Computed values

| formula | symmetry | functional | result | experiment |
|---|---|---|---|---|
| Zr3NiRhPdAl3 | P-6 | r²SCAN | Zr 4d partial density of states at the Fermi level per eV per Zr atom 0.52; Ni 3d partial density of states at the Fermi level per eV per Ni atom 0.28; Rh 4d partial density of states at the Fermi level per eV per Rh atom 0.27; Pd 4d partial density of states at the Fermi level per eV per Pd atom 0.15; Al 3p partial density of states at the Fermi level per eV per Al atom 0.26 | - |
| monoclinic yttrium niobate (YNbO4) | C2/m | r²SCAN | D_calc 4.45 g/cm³ | YNbO4 (C2/c): density 5.52 g/cm³ |
| CeP6N12H4 | Fmm2 | r²SCAN | nearest-neighbour N–H distance 1.02 Å; nearest-neighbour P–N distance 1.59 Å; nearest-neighbour Ce–N distance 2.62 Å | - |
| orthorhombic GeInPb2S5 | Cmc2_1 | r²SCAN | volume 24 Å³/atom | - |
| FrYMnSe3 | Cmcm | HSE | computed smallest direct gap 3.01 eV; computed band gap in the presence of spin-orbit coupling 2.95 eV | - |
| rhombohedral BiInNi2O6 | R3 | r²SCAN+U | m_n* parallel to the (001) plane 0.32 m₀; m_e* along c 0.33 m₀ | - |
| orthorhombic Ca3Pt4Zn4 | Immm | r²SCAN | number of 5d electrons per platinum atom in filled states 9.5; occupied Pt 5d band center relative to the Fermi level -3.08 eV; number of 3d electrons per zinc atom in filled states 10; occupied Zn 3d band center relative to the Fermi level -7.31 eV | - |
| monoclinic AlAu4Ba | C2/m | r²SCAN | ε_1 at 633 nm -5.7; imaginary dielectric function ε_2(633 nm) 16 | - |